Ga$_2$O$_3$ in the amorphous state, O atom (bonded to 3 Ga; 3.86 Å from the defect) at interstitial H (charge +1; as a hydroxyl; nearest metals Ga at 2.4 Å, Ga at 2.5 Å, Ga at 2.5 Å, Ga at 2.6 Å and Ga at 3.0 Å)
functional: HSE06 on r2SCAN geometries
remark: such values missed their lab check; a learned potential made the glass; the sign means little, as η is near 1
oxygen-17 quadrupolar coupling C_Q: -5.09 MHz

wurtzite GaN (space group P63mc), Mn on Ga's site next to interstitial F, charge -1, spin 2, about Cs symmetry, nucleus: Mn with 1 F at 1.82 Å and 4 N at 1.95 to 2.08 Å, part of the defect and with the most spin
functional: r2SCAN on HSE06 geometries
remark: not checked against measurements
⁵⁵Mn quadrupole coupling constant C$_Q$: 18.2 MHz

CO* → C* + O* at the Co/Si-terminated CoSi(100) surface covered beforehand by 3.4 CO per square nanometre, supercell area of 1.17 nm²
functional: harmonic transition-state theory on rev-vdW-DF2
remark: this method missed its lab check on clean surfaces' barriers; the surface itself rearranges
log10 of the reverse rate coefficient in s⁻¹ per surface site at 300 °C, for unit coverages of the reacting species: 2.1

O vacancy near the o-HfO$_2$(100)/a-Al$_2$O$_3$ interface, orthorhombic HfO$_2$, 2.8 Å from interface 2, Hf CN = 4
functional: HSE06
remark: one site in one model; a metastable level; this method missed its lab check
vertical level for charge +1 → 0 above the VBM of orthorhombic HfO$_2$: 4.81 eV
Franck-Condon shift in the final state of the +1 → 0 charge transition: 1.10 eV
vertical level for charge 0 → +1 above the VBM of orthorhombic HfO$_2$: 2.60 eV
Franck-Condon shift in the final state of the 0 → +1 charge transition: 1.11 eV
configuration coordinate displacement ΔQ for the +1/0 transition: 3.8 amu^½ Å

As1 Ga1, defect pair of an interstitial H atom and Ga-site Be (H$_{\mathrm{i}}$–Be$_{\mathrm{Ga}}$), charge-state-specific ground-state geometry
functional: DD-r2SCAN
Ω$_{rel}$ at q = 0: -0.8 Å^3
biaxial strain coefficient of the formation energy, (001) plane, tensile strain positive, charge state q = 0: 4 meV/%
strain sensitivity of the defect formation energy under [110] uniaxial tensile stress, signed minimum over orientations (q = 0): -11 meV/%
dE_f/dε for uniaxial stress ∥ [110] (ε > 0 in tension, q = 0, max. over orientations): 15 meV/%

hydroxylated α-Al2O3(0001), with 15.3 bridging OH per nm², reaction O-H* + Fe(iPr-amd)2 → O-Fe(iPr-amd)* + HiPr-amd (first ligand exchange; iPr-amd = N,N'-diisopropylacetamidinato), 1.37 nm² cell
functional: transition-state theory on rev-vdW-DF2//r2SCAN+rVV10
remark: r2SCAN+rVV10 missed its lab check on barriers; crowded by its periodic images; the products lie above the transition state
lg(k/s⁻¹), adsorbed state → TS, at 100 °C: 10.4
lg(k/s⁻¹), adsorbed state → TS, at 200 °C: 10.9
lg(k/s⁻¹), adsorbed state → TS, at 300 °C: 11.2
lg(k/s⁻¹), adsorbed state → TS, at 400 °C: 11.5

AlAs (space group F-43m), in biaxial tension in (111), equal strains in the plane, free along its normal
functional: r²SCAN
stored elastic energy when biaxially strained by 0.8%: 1.6 meV atom⁻¹
stored elastic energy when biaxially strained by 2%: 9.6 meV atom⁻¹
stored elastic energy when biaxially strained by 4%: 36.6 meV atom⁻¹
stored elastic energy when biaxially strained by 6%: 78.9 meV atom⁻¹
stored elastic energy when biaxially strained by 8%: 134.0 meV atom⁻¹
stored elastic energy when biaxially strained by 10%: 199.7 meV atom⁻¹

N diffusion into the Si-terminated ZrSi$_2$(021) surface, axes c < a < b, weakest-bound atom of a 9.8 N atoms/nm² adlayer (6 per cell), others kept on the surface, from its most stable surface site to its most stable site within 2.58 Å below the surface
functional: BEEF-vdW on rescaled rev-vdW-DF2 geometries
remark: not checked against measurements; the layer reconstructs the surface, and other reconstructions may be lower
ZPE-uncorrected overall barrier: 0.50 eV

α-cristobalite SiO2(101) with 4.9 single silanols per nm², band of the Si-O stretch of OH bonded to Ru and Si (one mode per cell) at the reacting site after the step O-H* + Ru(EtCp)(dmpd) → O-Ru(EtCp)* + Hdmpd (dmpd = 2,4-dimethylpentadienyl), 1.6 nm² cell
functional: PBEsol
remark: such values missed their lab check in r2SCAN+rVV10; the product may have lower forms
vibrational frequency in the harmonic approximation: 834 cm-1

amorphous ZnSnO3, reaction Sn-O + H2O → Sn-OH + H-O of one molecule with one Sn-O bond, at one 2.29 Å bond picked for a low product, with the attacked Sn bonded to 6 O, and the leaving O to 2 Zn and 2 Sn at angles of 97°, 102° and 133° to the bond
functional: r2SCAN on r2SCAN+rVV10 geometries
remark: not checked against measurements; a learned potential made the glass; the search is unsure in glasses with a metal
energy of the molecular precursor state relative to the gas-phase molecule plus the empty glass: -0.28 eV

interstitially incorporated Ge close to where the HfO$_2$/SiO$_2$ stack meets a strained Si$_{0.75}$Ge$_{0.25}$(001) layer pseudomorphic to Si, 0.9 Å into the Si0.75Ge0.25 from interface 4, the lower (001) face of Si0.75Ge0.25 against SiO2, bonded to 3 O at charge +2, bonded to 2 Si at charge -1
functional: HISS
remark: one site in one model; one charge is only metastable; its depth differs with its charge; the same calculation in HSE06 missed its lab check
+2/+1 trap level above the Si$_{0.75}$Ge$_{0.25}$ valence band edge: -0.14 eV
+2/0 trap level above the Si$_{0.75}$Ge$_{0.25}$ valence band edge: -0.05 eV

short-circuited Mo(110)/Hf$_{0.5}$Zr$_{0.5}$O$_2$(001)/Mo(110) capacitor with a polar Pca2_1 film, 8 cation planes thick, ordered alloy, bcc Mo strained to fit the film, single domain, polarization counted from cubic fluorite, with In in place of all the outermost cations and 1/2 O removed for each outermost cation at its top interface, polarized away from the top interface, planes counted from the interface that the polarization points away from
functional: r2SCAN+rVV10
remark: not checked against measurements; an interface reacted
electronic density of states D(E$_F$) in cation layer 1: 0.055 per eV per cation
electronic density of states D(E$_F$) in cation layer 2: 0.0049 per eV per cation
electronic density of states D(E$_F$) in cation layer 3: 0.00064 per eV per cation
electronic density of states D(E$_F$) in cation layer 4: 5.4e-05 per eV per cation
electronic density of states D(E$_F$) in cation layer 5: 3.9e-05 per eV per cation
electronic density of states D(E$_F$) in cation layer 6: 0.00047 per eV per cation

a-GaZnO (Ga:Zn = 1:5), O atom (neighbours Zn at 1.95 Å (which has 3 O), Zn at 1.97 Å (4 O), Zn at 2.02 Å (4 O), Zn at 2.02 Å (4 O); 2.99 Å from the defect) at an O vacancy (charge 0; the missing O was bonded to 2 Ga and 1 Zn; nearest metals Ga at 1.5 Å, Ga at 1.5 Å, Zn at 2.1 Å, Zn at 3.0 Å and Zn at 3.4 Å), 1 eV broadening, energies calibrated against the measured ZnO peak
functional: r2SCAN with a full core hole
remark: such values missed their lab check; a learned potential made the glass
O K-edge onset energy (σ = 0.25 Mb): 531.88 eV
O K-edge absorption centroid position in the 528–548 eV window: 538.79 eV
energy of the 1st of 3 peaks in the oxygen K-edge X-ray absorption spectrum: 534.7 eV
energy of the 2nd of 3 maxima in the oxygen K-edge X-ray absorption spectrum: 537.2 eV
O K-edge photoabsorption peak location (no. 3 of 3): 543.2 eV

gaseous iPrCpH, name: 1-isopropylcyclopentadiene
functional: binary-encounter-Bethe (BEB) theory on G0W0 levels//ωB97X-D3(BJ)
remark: this method missed its lab check
peak electron-impact total ionization cross section (TICS): 21.2 Å²

HfO$_2$:La (6.25 cat%) in the monoclinic P21/c phase with compensating V_O on 1.56% of sites, on a (001) polar-phase template at -2% epitaxial strain, in its own energetically favored orientation, one Hf$_{30}$La$_2$O$_{63}$ quasirandom configuration
functional: HSE06 on r2SCAN+rVV10 geometries
remark: not checked against measurements
offset of the highest occupied level from that of the polar Pca2_1 film, aligned at the anions: -0.04 eV
conduction band minimum relative to that of the polar Pca21 film (aligned at the anions): 0.04 eV

MgO (space group Fm-3m), Al on Mg's site next to Ti on Mg's site, charge 0, spin 3/2, about C2v symmetry, nucleus: Al with 6 O at 1.91 to 1.99 Å, part of the defect, 3.0 Å from the atom with the most spin
functional: HSE06
²⁷Al quadrupolar coupling constant: 2.61 MHz
EFG asymmetry parameter η: 0.60
integrated spin magnetization in the atom's Voronoi volume: 0.013 electrons
s-orbital spin population in the atom's PAW sphere: 0.007 electrons
d-orbital spin population in the atom's PAW sphere: 0.002 electrons

fluorine ingress at the Co/Si-terminated (110) face of CoSi$_2$, 9.9 at./nm² of adsorbed F (8 per simulation cell), weakest-bound atom migrating from the shallower (≤ 2.15 Å) to the deeper (2.15–4.3 Å) subsurface region, most stable site in each, others as surface spectators
functional: r2SCAN+rVV10 + harmonic transition-state theory on rescaled rev-vdW-DF2 geometries and vibrations
remark: not checked against measurements; the shallow and deep sites lie at nearly one depth; the layer reconstructs the surface, and other reconstructions may be lower
rate constant at 200 °C expressed as log₁₀(k/s⁻¹): 6.2
rate constant at 300 °C expressed as log₁₀(k/s⁻¹): 7.4
rate constant at 400 °C expressed as log₁₀(k/s⁻¹): 8.2

Ge(110), with one H on each top Ge atom, after adsorbing 8.8 O per nm², reaction H2O(g) → O(surface) + H2(g), 1.36 nm² cell
functional: rev-vdW-DF2//r2SCAN+rVV10
remark: r2SCAN+rVV10 missed its lab check on metals
average reaction energy from zero to this coverage: -0.29 eV

bare iridium (111) substrate, band of the Ir-C stretch of CH3 bonded to Al and Ir (one mode per cell) at the reacting site before the step Cl* + AlMe2* → AlMe2Cl (earlier: AlMe2Cl monomer dissociates at its bond to Cl), 1.0 nm² surface cell
functional: rev-vdW-DF2
remark: such values missed their lab check in r2SCAN+rVV10
vibrational frequency in the harmonic approximation: 438 cm-1

acidic Mo–O hydrolysis (cluster: MoO$_2$(OH)-OMoO$_2$OH, model for: MoO$_3$, etchant: aq. H$_3$O⁺), 6 extra explicit H2O, [etchant] = 1 M, hydrolysis pathway
functional: ωB97M-V/C-PCM//B3LYP-D4
remark: this method missed its lab check; includes the metal's uptake of water; the metal may hold too few waters; forms with a further bridge, which can be much lower, were left out
free energy of the pre-reaction complex with respect to the isolated reactants at 25 °C: -39.2 kJ mol⁻¹
Gibbs energy of activation Δ‡G from separated reactants (molybdenum–oxygen bond cleavage, T = 25 °C): 7.9 kJ mol⁻¹
product-complex free energy at 25 °C, referenced to the free reactants: -3.0 kJ mol⁻¹

amorphous HfO$_2$ surface model (OH coverage = 6.7 nm⁻²), band of the antisymmetric Hf-O stretch of O bonded to two Hf (mixed with the bend of OH bonded to two Hf; one mode per cell) at the reacting site after the step O-H* + HfCl4 → O-HfCl3* + HCl, 1.2 nm² surface cell
functional: PBEsol
remark: such values missed their lab check in r2SCAN+rVV10; one small patch, and a learned potential made the glass; the product may have lower forms
vibrational frequency in the harmonic approximation: 766 cm-1

iron at the coincidence-lattice interface of molybdenum (110) with the (0001) face of β-phase Si$_3$N$_4$, area per solute 1.05 nm², supercell with 15:2 surface cells, rotation angle 19.5°, in-plane strains in Si$_3$N$_4$ of 3.6% and 1.5%
functional: PBEsol
remark: the same calculation in r2SCAN missed its lab check; an idealized interface, with no sites tried inside the Si3N4; the fracture surfaces are metastable
Rice-Wang embrittlement energy per solute atom, signed negative for embrittlers and positive for cohesion enhancers, solute ending up on the Mo fracture surface: 0.78 eV

O2 Ru1(110) surface (space group P4$_2$/mnm), tetragonal rutile structure, 15.8 Å slab cleaved where the atomic layers lie 0.70 Å apart, both surfaces ending in O atoms, optimized (1×1) geometry
functional: r²SCAN
electron work function: 5.5 eV
experimental value: O2 Ru1 (tetragonal, P42/mnm): work function 5.2 eV

added Ir atom in a-HfAl$_2$O$_5$, charge state 0, averaged over the lowest-energy site in each cell
functional: r²SCAN
remark: a learned potential made the glass
Bader charge of Ir: -0.12 e
total magnetization: 1 μ_B

near-interface V_N in a pseudomorphic Al$_{0.5}$Ga$_{0.5}$N/GaN(0001) heterostructure, depth 0.9 Å in GaN, interface 2 = N-polar (000-1) GaN meeting Al$_{0.5}$Ga$_{0.5}$N, 1 Al + 3 Ga nearest neighbours
functional: HSE06
remark: one site in one model; one charge is only metastable; this method missed its lab check
0/-1 trap level above the GaN valence band edge: 3.35 eV
(0/-1) charge transition level below the CBM of GaN: -0.14 eV
0/-1 trap level above the Al$_{0.5}$Ga$_{0.5}$N valence band edge: 3.68 eV
(0/-1) charge transition level below the CBM of Al$_{0.5}$Ga$_{0.5}$N: 0.47 eV

hydroxylated wurtzite ZnO(0001) (5.6 bridging OH/nm²), Zn atom (in C2H5Zn; bonded to C, and to 2 O of the surface) of reacted ZnEt2 (split into C2H5Zn (on O) and C2H5 (on Zn)), at a coverage of 0.92/nm²
functional: HSE06 ΔSCF on r2SCAN+rVV10 geometries
remark: not checked against measurements; the slab has an unscreened polarization field; other products may be lower
Zn 2p3/2 XPS shift relative to Zn bonded to 2 C in diethylzinc vapor: -3.60 eV

Y$_2$O$_3$ (bixbyite), (111) surface, no adsorbates, ligand transfer O* + PCl3 → O-PCl2* + Cl*, which hands Cl to a top Y atom (originally bonded to 5 O), 1.94 nm² supercell
functional: r2SCAN+rVV10
transition-state Bader charge of the reacting Y atom: 2.20 e
transition-state Bader charge of the reacting O atom: -1.52 e
transition-state Bader charge of the reacting P atom: 1.53 e
transition-state Bader charge of the reacting Cl atom: -0.58 e

Ge(SiH$_3$)$_2$(OH)-GeH$_3$/HF$_2$⁻ etch reaction (SiGe cluster model, Ge-Ge bond breaking, aqueous), explicit solvation by 3 extra waters, 1 molar etchant, direct channel, not via an adduct
functional: ωB97M-V/C-PCM//B3LYP-D4
remark: this method missed its lab check; ωB97M-V's barriers for Ge and SiGe are far above those from measured etch rates
lg(k/s⁻¹) per bond from Eyring theory at 25 °C and c(etchant) = 1 mol/L: -9.8

Si3H8 adsorbed on Si-terminated MnP-type RhSi(011) (axes b < a < c) precovered with 4.4 PF3 per nm², supercell area of 1.58 nm²
functional: r2SCAN+rVV10//rev-vdW-DF2
remark: the same calculation in rev-vdW-DF2 missed its lab check on clean surfaces; it may split as it lands
energy of adsorption (negative = exothermic): -0.42 eV

near-interface V_As in a pseudomorphic Al$_{0.25}$Ga$_{0.75}$As/GaAs(001) heterostructure, 9.2 Å from the interface 1 plane, in GaAs, coordinated to 4 Ga
functional: TASK
remark: one site in one model; a metastable level in HSE06; the same calculation in HSE06 missed its lab check
+1/0 trap level above the GaAs valence band edge: 0.68 eV
0/-1 trap level above the GaAs valence band edge: 0.58 eV

Si, defect pair of a Sb substitutional and an As substitutional (Sb$_{\mathrm{Si}}$–As$_{\mathrm{Si}}$), net magnetization 1 μB (q = +1), 0 μB (q = 0)
functional: HISS
remark: it has rearranged away from the named sites; the pair isn't bound at some charges; such values missed their lab check
Franck–Condon energy E$_{FC}$ in final charge state +1, from the ground-state geometry of initial charge state 0: 0.76 eV

shorted thin-film capacitor of wurtzite-structured Al$_{0.67}$Sc$_{0.33}$N(0001) with Ti-terminated TiN(111) as top and bottom electrodes, 8 cation planes thick, ordered alloy with zigzag chains of the rarer cation, rock-salt TiN strained to fit the film, single domain, with Al in place of the metal of the electrode's first plane at its top interface, polarized toward the top interface
functional: PBEsol on r2SCAN+rVV10 geometries
remark: not checked against measurements; the electrode is strained by up to 5.6%
out-of-plane E-field in the film (negative if depolarizing): 4.8 MV/cm